clean InSb(110) surface, neutral Te atom on Sb's site, A = 1.80 nm² per surface cell
functional: r2SCAN+rVV10
mean Te–host bond length with Te in the top atomic layer: 2.89 Å
average tellurium–host bond length (tellurium in the second atomic layer): 2.93 Å
average bond length between Te in the third atomic layer and its host neighbors: 2.96 Å
mean Te–host nearest-neighbor distance in the fourth atomic layer: 2.93 Å
mean Te-host bond distance (Te in the 6th atomic layer): 2.93 Å